DFT results

Calculations on SrFeRuO6 (space group P-31m) with SevenNet-0 (machine-learned potential) yield a bulk modulus B of 57 GPa. Calculations on NbAg8 intermetallic (space group I4/mmm) with r2SCAN yield a bulk modulus B of 110 GPa.